Calculated properties

PBEsol run on K₂Al₂Po₃Te (space group Fmm2) finished: one-third of the trace of the high-frequency dielectric tensor = 7.914, polarization-averaged long-wavelength refractive index = 2.813
r²SCAN run on MgNb₂O₆ (space group C2/m) (remark: doubtful: the cells may differ in a second way, such as a distortion that only some of them made, so their differences needn't come from the stated change) finished: one-third of the trace of the high-frequency dielectric tensor = 4.125
r²SCAN+D3(BJ)-ATM run on K3LuBr6 (space group C2/m), on the lattice of K3LaBr6 finished: one-third of the trace of the high-frequency dielectric tensor = 2.540, polarization-averaged long-wavelength refractive index = 1.594
N12 run on InRhF₆ (space group R3̄) finished: one-third of the trace of the high-frequency dielectric tensor = 3.050, polarization-averaged long-wavelength refractive index = 1.746
r²SCAN+D3(BJ)-ATM run on CuAg₂C₃N₃S₃ (space group Cm) finished: one-third of the trace of the high-frequency dielectric tensor = 3.741, polarization-averaged long-wavelength refractive index = 1.934
r²SCAN run on ThTlInF₆ (space group P6̄), under biaxial strain of +1.5% in the (0001) plane finished: one-third of the trace of the high-frequency dielectric tensor = 3.292, polarization-averaged long-wavelength refractive index = 1.814
LDA run on Cs3AuBr2 (space group I4/mmm) finished: one-third of the trace of the high-frequency dielectric tensor = 2.965, polarization-averaged long-wavelength refractive index = 1.722, double refraction (n_e − n_o) = -0.025
r²SCAN run on CaHOF (space group Pmn2₁) finished: one-third of the trace of the high-frequency dielectric tensor = 2.334, polarization-averaged long-wavelength refractive index = 1.528
r²SCAN+D3(BJ)-ATM run on BAl₂N₃ (space group Imm2) finished: one-third of the trace of the high-frequency dielectric tensor = 4.458, polarization-averaged long-wavelength refractive index = 2.111
PBEsol run on AgNO₃ (space group R3̄c) finished: one-third of the trace of the high-frequency dielectric tensor = 4.078, polarization-averaged long-wavelength refractive index = 2.019, double refraction (n_e − n_o) = -0.454; vs lab value: AgNO3 (Pbca): refractive index 1.729 (at 589 nm)
PBEsol run on CdSiBr₆ (space group R3̄) (remark: doubtful) finished: one-third of the trace of the high-frequency dielectric tensor = 5.567, polarization-averaged long-wavelength refractive index = 2.359
r²SCAN run on TlInSeCl6 (space group I-4), -1.6% uniaxial strain along [001] finished: one-third of the trace of the high-frequency dielectric tensor = 4.538, polarization-averaged long-wavelength refractive index = 2.130